Computed values

Crystal; Space group; Method; Magnetic moment [μ_B/atom]
Sr4In2S5; R-3m; r²SCAN; 0.00
ordered Ga0.75Al0.25N; I-42m; HSE; 0.00
Ti7Ta4N12; C2/m; r²SCAN; 0.00
BeZnSi2P4; I-4; r²SCAN; 0.00
ScReC2; P63/mmc; r²SCAN; 0.00
Cu3Sb; Fm-3m; r²SCAN; 0.00
LiSc5Zr3N9; Imm2; r²SCAN; 0.00
La3Au3Bi4; I-43d; HSE; 0.00
RbAgCdTe2; I-4m2; HSE06+D3; 0.00
Ir3GeTe; P4/nmm; r2SCAN+rVV10; 0.00
P; I213; r²SCAN; 0.00
PtTeSe; P3m1; vdW-DF3-opt2; 0.00